Simulation summary

Compound & Case & Functional & Distance from the B solute to the nearest Si atom [Å] & Distance from the B solute to the nearest Mo atom [Å] & Bader charge on the B solute atom [e] & Volume of the Voronoi polyhedron around the B solute [Å3] \\
\hline
B-for-Si substitution at the (112)[1$\bar{1}$0] symmetric tilt grain boundary in MoSi$_{2}$ with the C11b structure & most favorable segregation site, 1 solute per 0.82 nm² & r²SCAN & 2.08 & 2.24 & -0.97 & 13.1 \\